DFT results

melt-quenched amorphous InGaZnO4 (quench rate 3 K/ps), O atom (bonded to 3 In and 1 Ga at 1.91 to 2.23 Å), defect-free, quenched sample 2 by r2SCAN with semicore states (remark: such values missed their lab check; a learned potential made the glass) => ¹⁷O C_Q -2.40 MHz